{"formula": "O adatom on Ru(10-11)", "case": "1.5 O/nm², most stable site", "xc": "rev-vdW-DF2", "largest shift in a host atom's position [Å]": 0.06, "lattice distortion energy of the host [eV]": 0.10}
{"formula": "interstitial N atom just below the stepped (321) surface of molybdenum", "case": "5.4 N/nm² adlayer (3 per cell), weakest-bound atom placed in its most stable position at most 2.15 Å beneath the surface, all others adsorbed", "xc": "rev-vdW-DF2", "maximum displacement of a substrate atom due to all N atoms in the supercell [Å]": 0.75, "total strain energy of the substrate in the simulation cell, arising from all its N atoms [eV]": 2.31}